r²SCAN+rVV10 gives MgSnSb2 (P-42c) an E_form of -0.18 eV/atom.

r²SCAN+U gives CaMg7V6O14 (R-3) an E_form of -2.66 eV/atom.

r²SCAN+rVV10 predicts that spinel MgSc₂Te₄ has an E_form of -1.32 eV/atom.

GGA-PBEsol gives Sr₁₂Co₄MnGa₆RhAs₆O₁₈ (#21) an E_form of -1.96 eV/atom.

r²SCAN predicts that Ni₆Pd₈In (#147) has an E_form of -0.10 eV/atom.

r²SCAN+rVV10 gives MnCuZnP₂ (#59) an E_form of -0.23 eV/atom.

r²SCAN gives Ba₄CoFeN₄ (#123) an E_form of -0.48 eV/atom.

r²SCAN+rVV10 gives AgSbTe₃ (#12) an E_form of -0.08 eV/atom.

r²SCAN gives BaTi₂Se₅ (#11) an E_form of -1.52 eV/atom.

r²SCAN+rVV10 predicts that Y₂PtP₂S (#8) has an E_form of -1.48 eV/atom.

r²SCAN gives Cd₃Cr₉S₁₆ (#36) an E_form of -0.99 eV/atom.

r²SCANh gives CdTeO₂F₂ (#109) an E_form of -1.66 eV/atom.